DFT results

Crystal & Space group & Functional & Result & measured \\
\hline
Mn3NiY4O12 & P-1, no. 2 & DFT (r2SCAN) & crystallographic density D_x 5.82 g/cm³; E_hull (compound itself excluded from the hull) 6 meV per atom; atomization energy per atom 6.19 eV atom⁻¹ & - \\
C15 Laves phase V2Ta & - & DFT (r2SCAN) & crystallographic density D_x 10.50 g/cm³; E_hull (compound itself excluded from the hull) 15 meV per atom; atomization energy per atom 5.85 eV atom⁻¹; electronic density of states at the Fermi level N(E_F) 1.72 per eV per atom & - \\
Li3WO4 & P-1 & DFT (r2SCAN) & crystallographic density D_x 6.20 g/cm³; E_hull (compound itself excluded from the hull) 43 meV per atom; atomization energy per atom 5.30 eV atom⁻¹ & - \\
MoW4O12 & I4/mmm, no. 139 & DFT (r2SCAN) & crystallographic density D_x 8.17 g/cm³; E_hull (compound itself excluded from the hull) 156 meV per atom; atomization energy per atom 6.27 eV atom⁻¹; electronic density of states at the Fermi level N(E_F) 0.29 per eV per atom & - \\
NiVO4 & C2/m & r2SCAN+U & crystallographic density D_x 4.31 g/cm³; E_hull (compound itself excluded from the hull) 117 meV per atom & - \\
TiGe & Pnma, no. 62 & DFT-PBEsol & crystallographic density D_x 6.41 g/cm³; E_hull (compound itself excluded from the hull) 31 meV per atom; electronic density of states at the Fermi level N(E_F) 0.23 per eV per atom & TiGe (orthorhombic, Pmm2): density = 5.86 g/cm³ \\
V4Zn2O9 & P-1, no. 2 & r2SCAN+U & crystallographic density D_x 5.26 g/cm³; E_hull (compound itself excluded from the hull) 59 meV per atom & - \\
AlSm4Se2 & Cmcm, no. 63 & r2SCAN+rVV10 & crystallographic density D_x 6.66 g/cm³; E_hull (compound itself excluded from the hull) 41 meV per atom; electronic density of states at the Fermi level N(E_F) 0.64 per eV per atom & - \\
Li4Ni3Co(PO4)4 & Pm & r2SCAN+U & crystallographic density D_x 3.85 g/cm³; E_hull (compound itself excluded from the hull) 1 meV per atom & - \\
CrMgF6 & R-3, no. 148 & r2SCAN+U & crystallographic density D_x 3.29 g/cm³; E_hull (compound itself excluded from the hull) -41 meV per atom & - \\
CuLa2KSe4 & Cmcm, no. 63 & r2SCAN+rVV10 & crystallographic density D_x 5.10 g/cm³; E_hull (compound itself excluded from the hull) 7 meV per atom; atomization energy per atom 4.86 eV atom⁻¹ & - \\
Ti5In4Ga & P4/mmm & DFT (r2SCAN) & crystallographic density D_x 6.93 g/cm³; E_hull (compound itself excluded from the hull) 15 meV per atom; atomization energy per atom 3.90 eV atom⁻¹; electronic density of states at the Fermi level N(E_F) 0.52 per eV per atom & - \\
ordered BaHf0.125Ti0.875O3 & I4mm, no. 107 & DFT (r2SCAN) & crystallographic density D_x 6.31 g/cm³; E_hull (compound itself excluded from the hull) 6 meV per atom; atomization energy per atom 6.52 eV atom⁻¹ & - \\
K2In2SnO6 & Cmcm & DFT (r2SCAN) & crystallographic density D_x 5.09 g/cm³; atomization energy per atom 4.29 eV atom⁻¹ & - \\
Y13Co2 & P-1 & DFT (r2SCAN) & crystallographic density D_x 4.61 g/cm³; E_hull (compound itself excluded from the hull) 58 meV per atom; atomization energy per atom 4.17 eV atom⁻¹; electronic density of states at the Fermi level N(E_F) 1.04 per eV per atom & - \\
Co8Mn3Si5 & Pm-3m, no. 221 & DFT (r2SCAN) & crystallographic density D_x 7.46 g/cm³; E_hull (compound itself excluded from the hull) 5 meV per atom; atomization energy per atom 4.91 eV atom⁻¹; electronic density of states at the Fermi level N(E_F) 0.19 per eV per atom & - \\
Ga4Co5Mn & R-3m, no. 166 & DFT (r2SCAN) & crystallographic density D_x 8.94 g/cm³; E_hull (compound itself excluded from the hull) 1 meV per atom; atomization energy per atom 4.03 eV atom⁻¹; electronic density of states at the Fermi level N(E_F) 0.58 per eV per atom & - \\
CdAg2SiTe3Se & P1, no. 1 & r2SCAN+rVV10 & crystallographic density D_x 5.76 g/cm³; E_hull (compound itself excluded from the hull) 33 meV per atom; atomization energy per atom 3.08 eV atom⁻¹ & - \\
Zr5K4O12 & P-3m1, no. 164 & DFT (r2SCAN) & crystallographic density D_x 4.34 g/cm³; E_hull (compound itself excluded from the hull) -27 meV per atom; atomization energy per atom 6.32 eV atom⁻¹ & - \\
Sn6Zn3Ca2 & Cmcm, no. 63 & DFT (r2SCAN) & crystallographic density D_x 6.06 g/cm³; E_hull (compound itself excluded from the hull) 36 meV per atom; atomization energy per atom 2.83 eV atom⁻¹; electronic density of states at the Fermi level N(E_F) 0.23 per eV per atom & - \\
Al3FeLu2 & R-3m, no. 166 & DFT (r2SCAN) & crystallographic density D_x 7.37 g/cm³; E_hull (compound itself excluded from the hull) 12 meV per atom; atomization energy per atom 4.45 eV atom⁻¹; electronic density of states at the Fermi level N(E_F) 0.69 per eV per atom & - \\
Zn2BiLi3O6 & C2/m, no. 12 & DFT (r2SCAN) & crystallographic density D_x 6.29 g/cm³; E_hull (compound itself excluded from the hull) 18 meV per atom; atomization energy per atom 3.89 eV atom⁻¹ & - \\
Ta2Si & I4/mcm, no. 140 & DFT (r2SCAN) & crystallographic density D_x 13.48 g/cm³; E_hull (compound itself excluded from the hull) -4 meV per atom; atomization energy per atom 7.47 eV atom⁻¹; electronic density of states at the Fermi level N(E_F) 0.47 per eV per atom & density = 13.5 g/cm³ (C16) \\
MnCoRhGa & F-43m & DFT (r2SCAN) & crystallographic density D_x 9.14 g/cm³; E_hull (compound itself excluded from the hull) 42 meV per atom; atomization energy per atom 4.49 eV atom⁻¹; electronic density of states at the Fermi level N(E_F) 0.31 per eV per atom & - \\
Cr2Nb2C3 & P4/mmm, no. 123 & DFT-PBEsol & crystallographic density D_x 7.10 g/cm³; E_hull (compound itself excluded from the hull) 319 meV per atom; electronic density of states at the Fermi level N(E_F) 0.71 per eV per atom & - \\
O3-TiNaO2 & - & DFT (r2SCAN) & crystallographic density D_x 4.03 g/cm³; E_hull (compound itself excluded from the hull) -5 meV per atom; atomization energy per atom 5.56 eV atom⁻¹; electronic density of states at the Fermi level N(E_F) 0.29 per eV per atom & - \\
TaCu2LiSe4 & P-42m, no. 111 & r2SCAN+rVV10 & crystallographic density D_x 5.42 g/cm³; E_hull (compound itself excluded from the hull) 20 meV per atom; atomization energy per atom 4.36 eV atom⁻¹ & - \\
Th3PbC2 & P63/mmc & DFT (r2SCAN) & crystallographic density D_x 10.82 g/cm³; E_hull (compound itself excluded from the hull) -8 meV per atom; atomization energy per atom 6.48 eV atom⁻¹; electronic density of states at the Fermi level N(E_F) 0.46 per eV per atom & - \\
WSc2C2 & C2/c, no. 15 & DFT (r2SCAN) & crystallographic density D_x 7.07 g/cm³; E_hull (compound itself excluded from the hull) -38 meV per atom; atomization energy per atom 6.82 eV atom⁻¹; electronic density of states at the Fermi level N(E_F) 0.39 per eV per atom & - \\
MoTi2Ge2 & P4/mbm, no. 127 & DFT (r2SCAN) & crystallographic density D_x 7.19 g/cm³; E_hull (compound itself excluded from the hull) -17 meV per atom; atomization energy per atom 5.14 eV atom⁻¹; electronic density of states at the Fermi level N(E_F) 0.32 per eV per atom & - \\
LiBaSb & P63/mmc & DFT (r2SCAN) & crystallographic density D_x 4.58 g/cm³; E_hull (compound itself excluded from the hull) -66 meV per atom; atomization energy per atom 3.20 eV atom⁻¹ & - \\
Zr3Li5S8 & R-3m, no. 166 & DFT (r2SCAN) & crystallographic density D_x 3.30 g/cm³; E_hull (compound itself excluded from the hull) 16 meV per atom; atomization energy per atom 4.76 eV atom⁻¹; electronic density of states at the Fermi level N(E_F) 0.28 per eV per atom & - \\